Sr2Y (R-3m) | PET-MAD-S 1.6 (machine-learned potential) | formation energy 0.19 eV/atom
Ca<sub>2</sub>YLuCo<sub>4</sub>Ge<sub>4</sub> (C2/m) | PET-OMat-S (machine-learned potential) | formation energy -0.45 eV/atom
stannous sulfide (P3m1) | rev-vdW-DF2 (remark: doubtful: it relaxed to a cell whose proportions differ from the given one's by over 8%) | formation energy -0.49 eV/atom [measured: SnS (Pnma): formation enthalpy = -100 kJ/mol (298 K)]
KAlSiO<sub>4</sub> (I-4) | r2SCAN+D3(BJ)-ATM | formation energy -3.02 eV/atom [measured: KAlSiO4 (kaliophilite): formation enthalpy = -2050 kJ/mol (single crystal, 298 K)]
MoRu<sub>5</sub>Al<sub>4</sub> (P4/mmm) | DFT (PBEsol) | formation energy -0.52 eV/atom
Zr<sub>2</sub>SnSe<sub>3</sub>Te<sub>3</sub> (P3m1) | rVV10 | formation energy -0.79 eV/atom
SrAl2P2 (P63/mmc) | MS2 (remark: doubtful: it includes the strain energy of another functional's geometry) | formation energy -0.85 eV/atom
VTaNbIr (F-43m) | r2SCAN+SOC | formation energy -0.41 eV/atom
magnesium fluosilicate (Fm-3m) | r2SCAN+rVV10+SOC | formation energy -3.63 eV/atom
ZrNbMoN<sub>3</sub> (P-3m1) | r2SCAN+rVV10 | formation energy -1.19 eV/atom
BaLaCuO4 (I4mm) | RPA@r2SCAN | formation energy -2.36 eV/atom
rhombohedral KRb2InCl6 (R-3) | PET-OMAD-S+D3(BJ) (machine-learned potential) | formation energy -1.80 eV/atom